Calculated properties

Task: estimate the r2SCAN+rVV10 result for the antipolar Pbca phase of ZrO$_{2}$ with Cr substituted on 12.5% of the cation sites and 3.12% of the O sites vacant for charge compensation (zero pressure, one Zr$_{28}$Cr$_{4}$O$_{62}$ SQS).
Answer: ECN of Cr 5.7, mean Cr bond length 2.028 Å, ECN of Zr 6.6, mean Zr bond length 2.138 Å, ECN of O 3.4 and mean O bond length 2.124 Å